crystal & space group & case & functional & result \\
\hline
CuInTiSe3 & Cmcm & - & DFT (r2SCAN) & sunlight absorbed by an opaque piece 56 %; daylight through a 10 nm film 35 %; width of hyperbolic range 0.00 eV; mean interband ε2 from 800 to 2500 nm 16 \\
PuSb4O12 & Im-3, #204 & - & DFT (r2SCAN) & site moments (Pu) 3.83 μB \\
MnSrPoO6 & P312, #149 & - & DFT (r2SCAN) & mean spins with what they induce (Mn) 3 μB \\
Sr2Pd5Sn4 intermetallic & Fmmm, #69 & - & DFT (r2SCAN) & plasma frequency 3.39 eV; rms Fermi velocity 4.14 ×10⁵ m/s; resistivity times mean free path 19.4 ×10⁻¹⁶ Ω m²; lowest plasma frequency 2.88 eV; highest plasma frequency 3.96 eV; resistivity times mean free path along best axis 15.5 ×10⁻¹⁶ Ω m² \\
potassium barium mercury arsenide K2BaHgAs2 & Pmc2_1, #26 & - & r2SCAN+rVV10 & states at the Fermi level 0.012 per eV per atom \\
Rh14ZnAl & P4/mmm & - & DFT (r2SCAN) & volume 14 Å³ per atom \\
yttrium iridium tin silicide Y3Ir9Sn3Si2 & P-62m, #189 & - & DFT (r2SCAN) & calculated band gap with spin-orbit coupling 0.00 eV \\
thallium yttrium actinium sulfide Tl2YAcS4 & P2/m, #10 & - & r2SCAN+rVV10 & mean Bader charge (Tl) 0.60 e; mean Bader charge (Y) 2.03 e; mean Bader charge (Ac) 2.04 e; mean Bader charge (S) -1.32 e \\
FeEuOSe & P4/nmm, #129 & - & DFT (r2SCAN) & resistivity times mean free path along worst axis 117 ×10⁻¹⁶ Ω m²; spin polarisation of current 100 % \\
yttrium nickel boride YNi12B6 & R-3m, #166 & - & DFT (r2SCAN) & states at the Fermi level 0.47 per eV per atom \\
V2KIO8 & C2/m, #12 & - & DFT (r2SCAN) & hole mass (along b) 1.8 m_e; hole mass (at 9° from the normal to the bc plane) 2.5 m_e; hole mass (at 9° from c) 7.0 m_e \\
Ba2ScHfS6 & Fm-3m & - & r2SCAN+rVV10 & colour CIELAB (L*) 57; colour CIELAB (a*) -2; colour CIELAB (b*) -3; colour CIELAB (C*) 4 \\
barium copper germanide BaCuGe & P2_13, #198 & - & DFT (r2SCAN) & reflectance (450 nm) 49 %; reflectance (550 nm) 51 %; reflectance (633 nm) 44 %; reflectance (650 nm) 44 % \\
strontium yttrium fluoride Sr2YF8 & P-1, #2 & - & r2SCAN shifted to the HSE06 gap & refractive index at long wavelengths 1.61; electronic permittivity 2.59; refractive index at 589 nm 1.70; birefringence at long wavelengths 0.256; birefringence at 589 nm 0.397; onset of direct absorption at 1 per μm 2.44 eV \\
Nd2K3SbTe6 & C2/m, #12 & - & r2SCAN+rVV10 shifted to the HSE06 gap & refractive index at 589 nm (perpendicular to the ab plane) 2.93; refractive index at 589 nm (along a) 3.57; refractive index at 589 nm (along b) 3.58 \\
Ca3Zn4Sn2 & C2/m & - & DFT (r2SCAN) & mean Bader basin volume (Ca) 14.6 Å³; mean Bader basin volume (Zn) 23.2 Å³; mean Bader basin volume (Sn) 35.9 Å³ \\
LaZnIn3 & I-4m2 & - & DFT (r2SCAN) & electrons per atom (filled shells, In 5s) 1.1; band centre from the Fermi level (filled shells, In 5s) -6.61 eV; electrons per atom (filled shells, In 5p) 2.4; band centre from the Fermi level (filled shells, In 5p) -3.30 eV \\
Sc3AsSe2 & C2/m, #12 & - & DFT (r2SCAN) & electrons per atom (filled shells, Sc 3d) 1.9; band centre from the Fermi level (filled shells, Sc 3d) -3.28 eV; electrons per atom (filled shells, As 4s) 1.6; band centre from the Fermi level (filled shells, As 4s) -11.86 eV; electrons per atom (filled shells, As 4p) 4.1; band centre from the Fermi level (filled shells, As 4p) -3.66 eV \\
barium zinc bismuth arsenide Ba2ZnBiAs & P2_1/m, #11 & - & r2SCAN+rVV10 & distance to the next valence band 0.43 eV \\
Ir2GaAl intermetallic & P4/mmm, #123 & 193Ir Mössbauer spectrum & DFT (r2SCAN) & isomer shift against Ir metal (Ir) -0.91 mm/s \\
Cd3AsI2Cl & Pm, #6 & - & r2SCAN+rVV10 & mean electron effective mass 0.18 electron masses \\
indium telluride In5Te & Cm, #8 & - & DFT (r2SCAN) & states at the Fermi level 0.41 per eV per atom \\
Sr5Au2Bi5 intermetallic & C2/m, #12 & - & r2SCAN+rVV10 & elastic constant (C46) -3.1 GPa \\
TiNbPt6 intermetallic & P4/mmm, #123 & - & DFT (r2SCAN) & formation energy -0.7 eV per atom \\